The (0001) facet of Mg2Hf5B8 (P-3m1) was studied in r2SCAN, where its surface energy γ equals 0.89 J m⁻².
As measured, MgAl2O4 (spinel, Fd-3m) has a refractive index of 1.718 (isotropic). Within HSE06, of the electrons alone, at long wavelengths, calcium ferrite-type MgAl2O4 (Pnma) is found to have an optical anisotropy Δn of 0.011 and an optical refractive index of 1.751.
TaSn2 (Fddd) was studied in r2SCAN, where its bulk modulus B equals 112 GPa.
Within r2SCAN, K4ZnO3 (P-1) is found to have a crystal density of 2.93 g/cm3, a signed distance to the hull of all other phases (positive above) of -7 meV atom⁻¹ and a cohesive energy (E_coh) of 3.06 eV atom⁻¹.
Within r2SCAN+rVV10, Cd3Sn2TeI4Br4 (P-3m1) is found to have a formation energy of -0.72 eV atom⁻¹.
Re3TcC2 (P63/mmc) was studied in r2SCAN, where its bulk modulus B equals 410 GPa.
Zn3SiP2Br4 (P-4m2) was studied in r2SCAN+rVV10, where its average volume per atom equals 24.3 Å³/atom.
The (001) facet of Ca9W2O9 (P4/nmm) was studied in RPBE, where its ΔE_H2O* (RPBE) equals -0.77 eV.
Rb4W4O13 (Cmcm) was studied in r2SCAN, where its crystal density equals 7.72 g/cm3, its signed distance to the hull of all other phases (positive above) equals 116 meV atom⁻¹, its cohesive energy (E_coh) equals 5.65 eV atom⁻¹ and its density of states at the Fermi level equals 0.12 per eV per atom.
Ta16InSe7 (P4mm) was studied in r2SCAN+rVV10, where its crystal density equals 13.25 g/cm3, its signed distance to the hull of all other phases (positive above) equals 24 meV atom⁻¹, its cohesive energy (E_coh) equals 6.91 eV atom⁻¹ and its density of states at the Fermi level equals 0.42 per eV per atom.
The (101) facet of Nb4WSb4O19 (Cc) was studied in r2SCAN (remark: perhaps lowered by a distortion), where its surface energy γ equals 0.83 J m⁻².
Within r2SCAN, Ti12SiN16 (I-43m) (face: (1 0 0)) is found to have a Wulff-shape surface energy Σγ_hkl A_hkl/ΣA_hkl of 1.33 J m⁻², a flatness of the equilibrium crystal habit of 1, an equilibrium crystal shape (ECS) elongation of 1 and an E_f of a 5 nm nanoparticle of -1.591 eV atom⁻¹.
TiO2 (Pm-3m) was studied in r2SCAN+rVV10, where its total magnetic moment per atom equals 0.00 μB/atom.
Si4O7Te (P-3m1) was studied in HSE06, where its calculated VBM–CBM gap equals 4.52 eV.
Within r2SCAN, Pd4BeI (I4/mmm) is found to have a crystal density of 8.99 g/cm3, a signed distance to the hull of all other phases (positive above) of 79 meV atom⁻¹, a cohesive energy (E_coh) of 3.82 eV atom⁻¹ and a density of states at the Fermi level of 0.68 per eV per atom.
Within r2SCAN, PbLa6O4(PO4)4 (P-1) is found to have an average volume per atom of 14.1 Å³/atom.